- AlV₇ [R3̄m, No. 166], Ge-on-Al substitution, 1 in 4: LDA (remark: doubtful: it includes the strain energy of another functional's geometry) substitution energy E_sub -0.37 eV
- stibnite diantimony trisulfide, vanadium-on-Sb substitution (3-fold site), 6.25% V: LDA calculated gap between the highest occupied and lowest unoccupied levels 0.000 eV
- zinc-blende gallium monophosphide [F4̄3m, No. 216], Br-on-P substitution, 1 in 16: MS-B86bl (remark: doubtful: it includes the strain energy of another functional's geometry) substitution energy E_sub 3.06 eV
- ordered CdS₀.₆Te₀.₄ [R3m, No. 160]: GGA-PBEsol formation energy from the elements -0.49 eV/atom
- Ag₆SiSO₈ [I4₁/amd, No. 141], Na-on-Ag substitution (5-fold site), 1 in 12: AM05 (remark: doubtful: it includes the strain energy of another functional's geometry) substitution energy E_sub -2.65 eV
- AlMn₂Si, (100)-oriented film, about 8 Å thick (on the ordered crystal's own axes): GGA-PBEsol workfunction 4.63 eV
- B3 beryllium telluride: r²SCAN reciprocal of the direction-averaged inverse hole effective mass 0.285 m₀
- NiCo₃ [I4/mmm, No. 139]: EAM (force field) bulk modulus 177 GPa